Simulation summary

the reaction 2 Ru(s) + Si2H6(g) → 2 RuSi(s) + 3 H2(g)
functional: r2SCAN+rVV10//rev-vdW-DF2
remark: not checked against measurements
reaction energy from total electronic energies: -3.13 eV
reaction free energy ΔG(T = 200 °C, pi = 1 bar for each gas): -4.13 eV
reaction free energy ΔG(T = 300 °C, pi = 1 bar for each gas): -4.31 eV
reaction free energy ΔG(T = 400 °C, pi = 1 bar for each gas): -4.50 eV

layered Sr-doped Pca2₁ HfO2, Sr on 6.25% of cation sites filling adjacent cation planes ⊥ b in turn, with compensating vacancies on 3.12% of O sites, 0 GPa, relaxed Hf30Sr2O62 supercell, single domain, 1-axis on the long axis, 3-axis on the polarization vector as defined from cubic fluorite
functional: LDA
remark: not checked against measurements
elastic stiffness coefficient c44 (Voigt notation): 90 GPa
elastic stiffness coefficient c55 (Voigt notation): 81 GPa
elastic stiffness coefficient c66 (Voigt notation): 115 GPa

primitive tetragonal LuRh4B4, r2SCAN-relaxed structure
functional: HSE06
average Fermi velocity: 4.67 ×10⁵ m/s

Ru(CH3C(O)CHC(CH2)O) adsorbed on Ru(10-15)
functional: rev-vdW-DF2
remark: this method missed its lab check
ΔEf [Ru(s), CH4(g), H2O(g), H2(g) reference]: 3.36 eV

polar dissociation of an isolated RhCl(PF3) molecule to RhCl⁺ and PF3⁻ by electron impact
functional: CCSD(T)//ωB97X-D3(BJ)
remark: not checked against measurements; a ground state's spin is unsure
thermodynamic threshold energy at 0 K: 11.30 eV

gas-phase DEA reaction GeH2(OH)2 + e⁻ → GeH(OH)2⁻ + H
functional: PBE0-D3(BJ)//ωB97X-D3(BJ)
remark: not checked against measurements
thermodynamic threshold energy at 0 K: 1.53 eV

reaction W((CH3)3CN)2(CH3NCH2)(N(CH3)2)* → W((CH3)3CN)2(N(CH3)2)* + CH3NCH2* on Si-terminated tetragonal WSi2(112)
functional: rev-vdW-DF2
remark: this method puts whole depositions too far uphill; the surface itself rearranges
surface reaction energy ΔE, each adsorbate in its own cell: -0.85 eV

a-In–Ga–Zn–O with cation ratio In:Ga:Zn = 1:3:2, H atom (of a hydroxyl; nearest O at 0.971 and 2.23 Å; its O has Zn at 2.04 Å (which has 4 O), In at 2.13 Å (5 O), Zn at 2.36 Å (5 O)) at interstitial H (charge +1; as a hydroxyl; nearest metals Zn at 2.4 Å, Zn at 2.5 Å, In at 2.6 Å, Zn at 2.7 Å and Zn at 3.0 Å)
functional: HSE06 on r2SCAN geometries
remark: such values missed their lab check, which had only other elements; a learned potential made the glass
²H C_Q: 0.284 MHz
quadrupolar asymmetry parameter ηQ: 0.04